Calculated properties

HSE06 hybrid DFT gives W at the Hf position (WHf) in monoclinic hafnium oxide (charge 0, spin 1, about C1 symmetry, nucleus: Hf with 7 O at 2.05 to 2.24 Å, 3.42 Å from the atom with the most spin) (remark: hardly checked against measurements for such a metal; the isotropic part lacks core polarization) a principal ¹⁷⁷Hf hyperfine value (smallest in size) of 4.81 MHz, a principal ¹⁷⁷Hf hyperfine value (middle in size) of 5.20 MHz and a principal ¹⁷⁷Hf hyperfine value (largest in size) of 5.61 MHz.